When HF attack on cyclic SiF2O(SiH2O) (a molecular model of strained SiO2) in aqueous solution with cleavage of the Si–O bond at SiF2-O (explicit solvation by 3 further H2O, 1 mol dm⁻³ etchant, by an associative mechanism) is calculated with ωB97M-V/SMD//B3LYP-D4 (remark: this method missed its lab check), the Gibbs energy of the reactant complex relative to the separated reactants (25 °C) is 32.2 kJ/mol, the Gibbs energy of the first intermediate relative to the separated reactants (adduct, 25 °C) is -25.9 kJ/mol, the Gibbs energy of the second transition state relative to the separated reactants (Si-F forms and 2 H transfers, 25 °C) is 5.7 kJ/mol, the Gibbs energy of the second intermediate relative to the separated reactants (adduct, 25 °C) is -51.6 kJ/mol, the Gibbs energy of the third intermediate relative to the separated reactants (adduct, 25 °C) is -60.0 kJ/mol and the Gibbs energy of the third transition state relative to the separated reactants (Si-O breaks, 25 °C) is -49.7 kJ/mol.
When the aqueous cleavage of the Hf-O bond of Hf(OH)3-OY(OH)2(H2O) (a cluster model of doped or mixed HfO2) by acid hydrolysis with H3O⁺ (extra explicit H2O: 3, etchant: 1 mol/L, reaction type: hydrolysis) is calculated with PBE0-D3(BJ)/SMD//B3LYP-D4 (remark: this method missed its lab check; includes the metal's uptake of water; the metal may hold too few waters; forms with a further bridge, which can be much lower, were left out), the Gibbs energy of the reactant complex relative to the separated reactants (25 °C) is -121.8 kJ/mol and the Gibbs energy of the transition state relative to the separated reactants (Hf-O breaks and H transfer, 25 °C) is -83.6 kJ/mol.
We ran PBE0-D3(BJ)/SMD//B3LYP-D4 on the aqueous cleavage of the Si-O bond of Si(CH=CH2)(OH)2-OSiH3 (a cluster model of a low-k film or a silane's monolayer) by water (helped by H3PO4) (explicit solvation by 3 further H2O, 1 mol dm⁻³ etchant, by an associative mechanism) (remark: this method missed its lab check) and found that its Gibbs energy of the reactant complex relative to the separated reactants (25 °C) is 5.3 kJ/mol, its Gibbs energy of the first transition state relative to the separated reactants (Si-O forms, 25 °C) is 69.1 kJ/mol, its Gibbs energy of the first intermediate relative to the separated reactants (adduct, 25 °C) is 64.3 kJ/mol, its Gibbs energy of the second intermediate relative to the separated reactants (adduct, 25 °C) is 78.8 kJ/mol, its Gibbs energy of the third transition state relative to the separated reactants (Si-O breaks and H transfer, 25 °C) is 81.3 kJ/mol and its Gibbs energy of the product complex relative to the separated reactants (25 °C) is 32.5 kJ/mol.
We ran ωB97M-V/SMD//B3LYP-D4 on the aqueous cleavage of the Ge-Ge bond of GeH2(GeH3)-GeH3 (a cluster model of germanium) by water (helped by ethylenediamine) (3 further explicit waters, etchant at 1 mol/L, direct path with no adduct) (remark: this method missed its lab check) and found that its Gibbs energy of the reactant complex relative to the separated reactants (25 °C) is 23.0 kJ/mol, its Gibbs energy of the intermediate relative to the separated reactants (with the bond broken and a new group on the center, 25 °C) is 100.7 kJ/mol, its Gibbs energy of the second transition state relative to the separated reactants (H transfer, 25 °C) is 129.3 kJ/mol and its Gibbs energy of the product complex relative to the separated reactants (25 °C) is 40.2 kJ/mol.
When the aqueous cleavage of the Si-F bond of Si(OSiH3)3-F (a cluster model of fluorinated SiO2) by NH3 (explicit solvation by 3 further H2O, 1 mol dm⁻³ etchant, by an associative mechanism) is calculated with ωB97M-V/SMD//B3LYP-D4 (remark: this method missed its lab check), the Gibbs energy of the reactant complex relative to the separated reactants (25 °C) is 34.2 kJ/mol, the Gibbs energy of the first transition state relative to the separated reactants (Si-N forms, 25 °C) is 55.0 kJ/mol, the Gibbs energy of the intermediate relative to the separated reactants (adduct, 25 °C) is 27.9 kJ/mol, the Gibbs energy of the second transition state relative to the separated reactants (Si-F breaks, 25 °C) is 88.9 kJ/mol and the Gibbs energy of the product complex relative to the separated reactants (25 °C) is 66.4 kJ/mol.
We ran DLPNO-CCSD(T)/CBS//B3LYP-D4 plus ωB97M-V/SMD solvation on the aqueous oxidation of the Ge-H bond of Ge(OH)3-H by HO2⁻ (3 further explicit waters, etchant at 1 mol/L, multistep oxidation) (remark: this method missed its lab check) and found that its Gibbs energy of the reactant complex relative to the separated reactants (25 °C) is -2.8 kJ/mol, its Gibbs energy of the first transition state relative to the separated reactants (Ge-O forms, 25 °C) is 22.9 kJ/mol, its Gibbs energy of the intermediate relative to the separated reactants (adduct, 25 °C) is 8.1 kJ/mol, its Gibbs energy of the second transition state relative to the separated reactants (H-O forms, Ge-H breaks and O-O breaks, 25 °C) is 88.6 kJ/mol and its Gibbs energy of the product complex relative to the separated reactants (25 °C) is -385.8 kJ/mol.
When the aqueous reaction Si(OH)3-OH + HF (Si-O bond cleavage) (explicit solvation by 3 further H2O, 1 mol dm⁻³ etchant, by an associative mechanism) is calculated with LC-ωPBE-D3(BJ)/SMD//B3LYP-D4 (remark: this method missed its lab check), the Gibbs energy of the reactant complex relative to the separated reactants (25 °C) is 17.5 kJ/mol, the Gibbs energy of the first transition state relative to the separated reactants (Si-F forms, 25 °C) is 68.7 kJ/mol, the Gibbs energy of the first intermediate relative to the separated reactants (adduct, 25 °C) is 36.6 kJ/mol, the Gibbs energy of the second intermediate relative to the separated reactants (adduct, 25 °C) is 21.3 kJ/mol, the Gibbs energy of the third transition state relative to the separated reactants (Si-O breaks, 25 °C) is 32.2 kJ/mol and the Gibbs energy of the product complex relative to the separated reactants (25 °C) is 0.6 kJ/mol.
We ran PBE0-D3(BJ)/SMD//B3LYP-D4 on the aqueous cleavage of the Si-O bond of Si(CH3)2(OH)-OH (a cluster model of a low-k organosilicate) by HF (3 further explicit waters, etchant at 1 mol/L, associative path) (remark: this method missed its lab check) and found that its Gibbs energy of the reactant complex relative to the separated reactants (25 °C) is 15.5 kJ/mol, its Gibbs energy of the first transition state relative to the separated reactants (Si-F forms and 3 H transfers, 25 °C) is 86.7 kJ/mol, its Gibbs energy of the intermediate relative to the separated reactants (adduct, 25 °C) is 85.6 kJ/mol and its Gibbs energy of the product complex relative to the separated reactants (25 °C) is -5.4 kJ/mol.
When the aqueous oxidation of the Si-Si bond of Si(SiH3)(PH2)(OH)-SiH3 (a cluster model of silicon with phosphorus) by H2O2 (with 3 extra water molecules treated explicitly, 1 mol L⁻¹ etchant, oxidation via a multistep mechanism) is calculated with ωB97M-V/C-PCM//B3LYP-D4 (remark: this method missed its lab check), the Gibbs energy of the reactant complex relative to the separated reactants (25 °C) is 26.2 kJ/mol, the Gibbs energy of the first transition state relative to the separated reactants (Si-O forms and 2 H transfers, 25 °C) is 118.0 kJ/mol, the Gibbs energy of the intermediate relative to the separated reactants (adduct, 25 °C) is 77.2 kJ/mol, the Gibbs energy of the second transition state relative to the separated reactants (Si-O forms, Si-Si breaks, O-O breaks and 2 H transfers, 25 °C) is 90.6 kJ/mol and the Gibbs energy of the product complex relative to the separated reactants (25 °C) is -511.5 kJ/mol.
We ran r²SCAN-D4/SMD//B3LYP-D4 on the wet-etch step in which aqueous F⁻ breaks the Sn-O bond of the SnO2 cluster model Sn(OH)2F-OSn(OH)3 (3 additional explicit waters, etchant concentration 1 mol/L, via initial coordination of the entering group to the metal) (remark: this method missed its lab check; includes the metal's uptake of water; the metal may hold too few waters; forms with a further bridge, which can be much lower, were left out) and found that its Gibbs energy of the reactant complex relative to the separated reactants (25 °C) is -107.4 kJ/mol, its Gibbs energy of the first transition state relative to the separated reactants (Sn-F forms, 25 °C) is -93.2 kJ/mol, its Gibbs energy of the intermediate relative to the separated reactants (with the bond whole and a new group other than water on the metal, 25 °C) is -156.1 kJ/mol, its Gibbs energy of the second transition state relative to the separated reactants (Sn-O breaks, 25 °C) is -100.5 kJ/mol and its Gibbs energy of the product complex relative to the separated reactants (25 °C) is -114.2 kJ/mol.
We ran ωB97M-V/C-PCM//B3LYP-D4 on the aqueous cleavage of the Si-Si bond of SiH2(OH)-SiH2CH3 (a cluster model of carbon-doped silicon) by OH⁻ (explicit solvation by 3 further H2O, 1 mol dm⁻³ etchant, by an associative mechanism) (remark: this method missed its lab check) and found that its Gibbs energy of the reactant complex relative to the separated reactants (25 °C) is -11.5 kJ/mol, its Gibbs energy of the first transition state relative to the separated reactants (Si-O forms, 25 °C) is 37.2 kJ/mol, its Gibbs energy of the intermediate relative to the separated reactants (adduct, 25 °C) is 12.4 kJ/mol, its Gibbs energy of the second transition state relative to the separated reactants (Si-Si breaks and H transfer, 25 °C) is 36.1 kJ/mol and its Gibbs energy of the product complex relative to the separated reactants (25 °C) is -117.7 kJ/mol.
We ran ωB97M-V/SMD//B3LYP-D4 on the aqueous cleavage of the Si-C bond of Si(OH)3-CH2SiH3 (a cluster model of SiC or SiCO) by HF with H3O⁺ (3 further explicit waters, etchant at 1 mol/L, its parts already together, dissociative path) (remark: this method missed its lab check) and found that its Gibbs energy of the reactant complex relative to the separated reactants (25 °C) is 25.9 kJ/mol, its Gibbs energy of the first transition state relative to the separated reactants (H transfer, 25 °C) is 149.8 kJ/mol, its Gibbs energy of the first intermediate relative to the separated reactants (with the bond whole, 25 °C) is 133.2 kJ/mol, its Gibbs energy of the second intermediate relative to the separated reactants (with the bond broken and nothing in its place, 25 °C) is 114.9 kJ/mol and its Gibbs energy of the product complex relative to the separated reactants (25 °C) is -83.0 kJ/mol.
We ran r²SCAN-D4/SMD//B3LYP-D4 on aqueous-phase Si–Cl bond cleavage by H2O in a SiH2(SiH3)–Cl cluster representing silicon after halogen etching (in neat water with 3 additional explicit waters, associative route) (remark: this method missed its lab check) and found that its Gibbs energy of the reactant complex relative to the separated reactants (25 °C) is 19.8 kJ/mol, its Gibbs energy of the intermediate relative to the separated reactants (adduct, 25 °C) is 15.4 kJ/mol, its Gibbs energy of the second transition state relative to the separated reactants (Si-Cl breaks and 2 H transfers, 25 °C) is 14.5 kJ/mol and its Gibbs energy of the product complex relative to the separated reactants (25 °C) is -7.1 kJ/mol.
When the aqueous cleavage of the Si-O bond of Si(OH)3-OH by NH3 (3 further explicit waters, etchant at 1 mol/L, associative path) is calculated with LC-ωPBE-D3(BJ)/SMD//B3LYP-D4 (remark: this method missed its lab check), the Gibbs energy of the reactant complex relative to the separated reactants (25 °C) is 14.8 kJ/mol, the Gibbs energy of the first transition state relative to the separated reactants (Si-N forms, 25 °C) is 59.6 kJ/mol, the Gibbs energy of the first intermediate relative to the separated reactants (adduct, 25 °C) is 42.0 kJ/mol, the Gibbs energy of the second intermediate relative to the separated reactants (adduct, 25 °C) is 108.0 kJ/mol and the Gibbs energy of the product complex relative to the separated reactants (25 °C) is 44.6 kJ/mol.
When the aqueous cleavage of the Si-Si bond of SiH2(OH)-SiH2PH2 (a cluster model of phosphorus-doped silicon) by OH⁻ (3 further explicit waters, etchant at 1 mol/L, associative path) is calculated with r²SCAN-D4/SMD//B3LYP-D4 (remark: this method missed its lab check), the Gibbs energy of the reactant complex relative to the separated reactants (25 °C) is -18.5 kJ/mol, the Gibbs energy of the first transition state relative to the separated reactants (Si-O forms and 2 H transfers, 25 °C) is 35.0 kJ/mol, the Gibbs energy of the first intermediate relative to the separated reactants (adduct, 25 °C) is 17.8 kJ/mol, the Gibbs energy of the second intermediate relative to the separated reactants (with the bond broken and a new group on the center, 25 °C) is -12.8 kJ/mol, the Gibbs energy of the third transition state relative to the separated reactants (H transfer, 25 °C) is -14.5 kJ/mol and the Gibbs energy of the product complex relative to the separated reactants (25 °C) is -100.5 kJ/mol.
We ran PBE0-D3(BJ)/SMD//B3LYP-D4 on the aqueous cleavage of the Si-O bond of Si(CH3)(OH)2-OSiH3 (a cluster model of a low-k organosilicate) by water (helped by F⁻) (explicit solvation by 3 further H2O, 1 mol dm⁻³ etchant, by an associative mechanism) (remark: this method missed its lab check) and found that its Gibbs energy of the reactant complex relative to the separated reactants (25 °C) is 6.4 kJ/mol, its Gibbs energy of the first transition state relative to the separated reactants (Si-O forms, 25 °C) is 76.8 kJ/mol, its Gibbs energy of the intermediate relative to the separated reactants (adduct, 25 °C) is 72.2 kJ/mol, its Gibbs energy of the second transition state relative to the separated reactants (Si-O breaks and H transfer, 25 °C) is 98.9 kJ/mol and its Gibbs energy of the product complex relative to the separated reactants (25 °C) is 15.5 kJ/mol.
We ran LC-ωPBE-D3(BJ)/SMD//B3LYP-D4 on the rupture of the Ge–H bond in GeH(GeH3)F-H (a cluster representing germanium) on reaction with OH⁻ in aqueous medium (explicit solvation by 3 further H2O, 1 mol dm⁻³ etchant, by an associative mechanism) (remark: this method missed its lab check) and found that its Gibbs energy of the reactant complex relative to the separated reactants (25 °C) is 35.8 kJ/mol, its Gibbs energy of the first intermediate relative to the separated reactants (adduct, 25 °C) is 2.0 kJ/mol, its Gibbs energy of the second intermediate relative to the separated reactants (with the bond broken and a new group on the center, 25 °C) is 100.4 kJ/mol and its Gibbs energy of the product complex relative to the separated reactants (25 °C) is -16.4 kJ/mol.
We ran r²SCAN-D4/SMD//B3LYP-D4 on wet-chemical Ge-H bond oxidation by aqueous H2O2 in a Ge(SiH3)2F-H cluster representing SiGe (with 3 extra water molecules treated explicitly, 1 mol L⁻¹ etchant, oxidation via a multistep mechanism) (remark: this method missed its lab check) and found that its Gibbs energy of the reactant complex relative to the separated reactants (25 °C) is 20.4 kJ/mol, its Gibbs energy of the first transition state relative to the separated reactants (Ge-O forms and 2 H transfers, 25 °C) is 49.1 kJ/mol, its Gibbs energy of the intermediate relative to the separated reactants (adduct, 25 °C) is 49.4 kJ/mol, its Gibbs energy of the second transition state relative to the separated reactants (Ge-O forms, H-O forms, Ge-H breaks and O-O breaks, 25 °C) is 98.4 kJ/mol and its Gibbs energy of the product complex relative to the separated reactants (25 °C) is -358.5 kJ/mol.
We ran LC-ωPBE-D3(BJ)/SMD//B3LYP-D4 on the aqueous cleavage of the Si-Si bond of SiH(OH)-SiH2 in the ring SiH(OH)(SiH2)4 (a cluster model of amorphous silicon) by water (model with 3 extra explicit waters, reacting directly in pure water without forming an adduct) (remark: this method missed its lab check) and found that its Gibbs energy of the reactant complex relative to the separated reactants (25 °C) is 11.0 kJ/mol, its Gibbs energy of the first transition state relative to the separated reactants (Si-O forms, Si-Si breaks and H transfer, 25 °C) is 100.3 kJ/mol, its Gibbs energy of the intermediate relative to the separated reactants (with the bond broken and a new group on the center, 25 °C) is 76.6 kJ/mol, its Gibbs energy of the second transition state relative to the separated reactants (2 H transfers, 25 °C) is 78.9 kJ/mol and its Gibbs energy of the product complex relative to the separated reactants (25 °C) is -79.9 kJ/mol.
We ran r²SCAN-D4/SMD//B3LYP-D4 on the aqueous cleavage of the Si-C bond of Si(OH)3-CH=CH2 (a cluster model of a low-k film, as made or after a plasma) by OH⁻ (explicit solvation by 3 further H2O, 1 mol dm⁻³ etchant, by an associative mechanism) (remark: this method missed its lab check) and found that its Gibbs energy of the reactant complex relative to the separated reactants (25 °C) is -14.5 kJ/mol, its Gibbs energy of the first transition state relative to the separated reactants (Si-O forms, 25 °C) is 44.3 kJ/mol, its Gibbs energy of the intermediate relative to the separated reactants (adduct, 25 °C) is 27.5 kJ/mol, its Gibbs energy of the second transition state relative to the separated reactants (Si-C breaks and H transfer, 25 °C) is 99.5 kJ/mol and its Gibbs energy of the product complex relative to the separated reactants (25 °C) is -103.4 kJ/mol.
We ran ωB97M-V/SMD//B3LYP-D4 on the aqueous oxidation of the Si-H bond of Si(AsH2)(SiH3)(OH)-H (a cluster model of silicon with arsenic) by H2O2 (3 further explicit waters, etchant at 1 mol/L, multistep oxidation) (remark: this method missed its lab check) and found that its Gibbs energy of the reactant complex relative to the separated reactants (25 °C) is 21.2 kJ/mol, its Gibbs energy of the intermediate relative to the separated reactants (adduct, 25 °C) is 72.2 kJ/mol, its Gibbs energy of the second transition state relative to the separated reactants (H-O forms, Si-H breaks, O-O breaks and H transfer, 25 °C) is 126.7 kJ/mol and its Gibbs energy of the product complex relative to the separated reactants (25 °C) is -422.2 kJ/mol.
We ran ωB97M-V/SMD//B3LYP-D4 on aqueous Si–O hydrolysis (cluster: Si(OH)3-OSiF3, model for: SiO2, reagent: H2O, assisting species: H3PO4) (explicit solvation by 3 further H2O, 1 mol dm⁻³ etchant, by an associative mechanism) (remark: this method missed its lab check) and found that its Gibbs energy of the reactant complex relative to the separated reactants (25 °C) is 9.6 kJ/mol, its Gibbs energy of the first transition state relative to the separated reactants (Si-O forms, 25 °C) is 51.8 kJ/mol, its Gibbs energy of the first intermediate relative to the separated reactants (adduct, 25 °C) is 49.5 kJ/mol, its Gibbs energy of the second intermediate relative to the separated reactants (adduct, 25 °C) is 61.5 kJ/mol, its Gibbs energy of the third transition state relative to the separated reactants (Si-O breaks and H transfer, 25 °C) is 78.6 kJ/mol and its Gibbs energy of the product complex relative to the separated reactants (25 °C) is 37.4 kJ/mol.
We ran r²SCAN-D4/SMD//B3LYP-D4 on the aqueous cleavage of the Si-H bond of Si(OSiH3)(SiH3)2-H (a cluster model of silicon's native oxide) by F⁻ (explicit solvation by 3 further H2O, 1 mol dm⁻³ etchant, by an associative mechanism) (remark: this method missed its lab check) and found that its Gibbs energy of the reactant complex relative to the separated reactants (25 °C) is 20.8 kJ/mol, its Gibbs energy of the intermediate relative to the separated reactants (adduct, 25 °C) is 26.8 kJ/mol, its Gibbs energy of the second transition state relative to the separated reactants (Si-H breaks and H transfer, 25 °C) is 70.0 kJ/mol and its Gibbs energy of the product complex relative to the separated reactants (25 °C) is -47.8 kJ/mol.
We ran LC-ωPBE-D3(BJ)/SMD//B3LYP-D4 on Si–O bond cleavage in Si(OH)2F-OSiH3 (SiO2 cluster model) by HF with acetic acid in aqueous solution (extra explicit H2O: 3, etchant: 1 mol/L, preassociated, mechanism: associative) (remark: this method missed its lab check) and found that its Gibbs energy of the reactant complex relative to the separated reactants (25 °C) is 20.2 kJ/mol, its Gibbs energy of the first transition state relative to the separated reactants (Si-F forms, 25 °C) is 45.6 kJ/mol, its Gibbs energy of the first intermediate relative to the separated reactants (adduct, 25 °C) is 16.1 kJ/mol, its Gibbs energy of the second transition state relative to the separated reactants (H transfer, 25 °C) is 29.0 kJ/mol, its Gibbs energy of the second intermediate relative to the separated reactants (adduct, 25 °C) is 30.6 kJ/mol and its Gibbs energy of the third transition state relative to the separated reactants (Si-O breaks, 25 °C) is 36.4 kJ/mol.